We ran r2SCAN+rVV10 on Mo(C6H6)2 adsorbed on a full inhibitor layer of bis(dimethylamino)dimethylsilane (bound by SiMe2(NMe2)2 → SiC6H17N2* + ½ H2; 2.0 per nm²), less one molecule per cell, on bare Mo(110) (1.54 nm² cell) (remark: its electronic state is in doubt; the inhibitors move aside, over an unknown barrier) and found that its shortest distance from the molecule's C to the surface's Mo is 2.22 Å, its shortest Mo–Mo distance between the molecule and the surface is 2.48 Å, its vertical distance of the precursor's Mo above the undisturbed layer's highest heavy atom is -2.7 Å and its net Bader charge of the adsorbed molecule is -1.27 e.

We ran HSE06-D3(BJ)//r2SCAN+rVV10 with a ωB97M-V cluster correction on the reaction O-H* + WCl5 → O-WCl4* + HCl (first ligand exchange) on α-cristobalite SiO2(101) with 4.9 Q3 silanols (single Si-OH) per nm² (1.63 nm² cell) (remark: not checked against measurements) and found that its E_rxn (separated products vs. separated reactants) is -0.92 eV, its energy of reaction from isolated reactants to adsorbed products, before any product desorbs is -1.31 eV and its energy cost of desorbing the gaseous product from the surface is 0.39 eV.

When the gas-phase dissociation RuCpEt(CO) → RuCp(CO) + C2H5 is calculated with ωB97M-V//ωB97X-D3(BJ) (remark: not checked against measurements), the 0 K bond dissociation energy is 2.96 eV.

When SiF3I on the Si-terminated C49-TiSi2(021) surface (a < c < b) is calculated with rev-vdW-DF2 (remark: this method missed its lab check), the adsorption energy E_ads (negative = bound) is -0.30 eV and the formation energy referenced to gas-phase HF, SiH4, HI and H2 is -4.73 eV.

We ran r²SCAN on missing oxygen atom in amorphous Ga-Zn oxide with an Ga-to-Zn atomic ratio of 5:1 (mean over samples, Fermi level at the conduction band minimum, against ½O2) (remark: a learned potential made the glass; not checked against measurements) and found that its ΔEf(min) + ΔEm(long-range) for charge state +2 is 4.79 eV.

When an O atom (bonded to 1 In and 3 Zn; 2.90 Å from the defect) at an O vacancy (charge 0; the missing O was bonded to 1 Ga and 3 Zn; nearest metals Ga at 1.4 Å, Zn at 1.7 Å, Zn at 2.0 Å, Zn at 2.2 Å and In at 2.9 Å) in amorphous mixed oxide of indium, gallium and zinc in the atomic proportions 1:1:2 is calculated with HSE06 on r2SCAN geometries (remark: such values missed their lab check; a learned potential made the glass), the ¹⁷O C_Q is -1.45 MHz.

When the reaction GeH3SiH3(g) → GeH2SiH3* + H* (dissociative adsorption) at two neighbouring rebonded atoms at a step's foot (bare Si and bare Si) on stepped Si(001)-(2×1) with rebonded SB steps, H-terminated except at the reaction site (4.73 nm² cell) is calculated with HSE06-D3(BJ)//r2SCAN+rVV10 (remark: r2SCAN+rVV10 missed its lab check on barriers), the activation energy from the adsorbed state is 0.02 eV, the transition-state energy relative to the separated reactants is -0.63 eV, the ΔE‡_rev is 2.29 eV and the energetic span δE, max(Ej − Ei) with state j after state i is 0.02 eV.

We ran HISS on V_O in a-In2O3 (180-atom sample no. 7, Fermi level at the conduction band minimum, against ½O2) (remark: a learned potential made the glass; not checked against measurements) and found that its lowest defect formation energy over all sites, charge state +2 is 2.08 eV and its lowest defect formation energy over all sites, charge state 0 is 2.38 eV.

We ran HSE06 on r2SCAN+rVV10 geometries on rutile TiO2 with 1 Al for Ti and 1 F for O in 8 formula units (lowest arrangement found, (101) film clamped to the lattice of RuO2, space group P1) (remark: not checked against measurements; for one orientation of the dopants) and found that its computed band gap Eg is 3.68 eV.

When gaseous PtF6 (name: platinum hexafluoride) is calculated with B2GP-PLYP-D3(BJ)//ωB97X-D3(BJ) (remark: not checked against measurements; includes a large, rough spin-orbit shift), the vertical ionization potential is 13.15 eV.

When one impact of a neutral 5 eV H atom on bare (111) face of Cu (incident along the normal, on a line that passes 0.71 Å from Cu at the top and 1.90 Å from Cu at the top, slab at 0 K, at the moment of the greatest force on the projectile) is calculated with r2SCAN+rVV10 on r2SCAN geometries (remark: not checked against measurements; one trajectory, not a mean; leaves out the loss to the electrons, which may be larger), the potential energy with respect to the substrate at rest and the projectile at infinite separation is 1.57 eV.

We ran ωB97M-V//r2SCAN+rVV10 on H2Se/Ge(100)-p(2×2), clean surface with buckled dimers (coverage 0.78 per nm², intact) (remark: the same calculation in r2SCAN+rVV10 missed its lab check; at best metastable, as a reacted form is lower in r2SCAN+rVV10) and found that its adsorption energy (negative if bound) is -0.82 eV.

We ran LAK + Boltzmann transport on fcc Ir(100) with a thin melt-quenched SiO2 overlayer (layer of 38 atoms per nm², mean of 2 samples, 118 Å² surface cell) (remark: the same calculation in r2SCAN missed its lab check; a learned potential made the layer) and found that its complement of the specularity parameter, 1 - p (0 for specular scattering) is 0.735 and its thickness-normalized surface resistivity contribution, Δρ·t per surface, thick film is 5.52 μΩ cm nm.

When polar orthorhombic (Pca21) ZrO2 ((001) film at -1% biaxial strain, uniform polarization reversal with oxygen crossing the cation planes, through Pbcm) is calculated with DFT-LDA (remark: not checked against measurements), the energy barrier for polarization reversal is 134.9 meV per formula unit and the ferroelectric polarization Ps along c, half of the total reversal 2P_s is 65.8 μC/cm2.

When the reaction Ti(CF3COO)3* + CF3COOH(g) → Ti(CF3COO)4* + H* (on O) at a top Ti atom (originally bonded to 5 O) on bare (110) surface of rutile TiO2 (1.15 nm² cell) is calculated with r2SCAN+rVV10 (remark: not checked against measurements; a state may be metastable; crowded by its periodic images; sensitive to the slab's thickness), the ligand-uptake reaction energy is -1.20 eV.

We ran rev-vdW-DF2 on (CH3)3CNH on Si-terminated Mo5Si3(110) (remark: this method missed its lab check) and found that its energy of formation from CH4(g), NH3(g) and H2(g) is 1.22 eV.